Computed values

We ran r2SCAN+U on LiMnP4O12 in P1 and found that its mean atomic volume is 13.1 Å³/atom.
We ran r2SCAN+rVV10 on C4H5GdN2O7S in No. 14 and found that its TCW is 0.49 K.